Computed values

Calculations on N_O with added H near the a-HfO2/a-InGaZn4O7 interface (2.7 Å into the amorphous InGaZn4O7 from interface 1) with HISS (remark: one site in one model; a metastable level in HSE06; the glass itself may hold the carrier; the passivant doesn't stay bonded at the defect; includes a wider rearrangement of the stack; an unsure charge correction; its depth differs with its charge; the same calculation in HSE06 missed its lab check) yield a trap energy ET − EV for the +5/+4 transition, with respect to the a-InGaZn4O7 valence band of 2.79 eV.